- NiLa<sub>4</sub>Te<sub>3</sub> [#65]: r²SCAN+rVV10 abs. cross section per particle volume (small sphere in water, 400–700 nm) 14 μm²/μm³, abs. cross section per particle volume (small sphere in water, 700–1350 nm) 12 μm²/μm³